formula; symmetry; case; functional; theoretical electronic band gap [eV]
Sc₂MoGa₅; #107; -; GGA-PBEsol; 0.00
MnCo4Ni4; I4/mmm; (100) surface, 7.4 Å film; GGA-PBEsol; 0.00
SrZrPt₂; #123; -; r²SCAN+SOC; 0.00
Y₂Pd₂In; -; (100) surface slab, slab thickness of about 8 Å; GGA-PBEsol; 0.00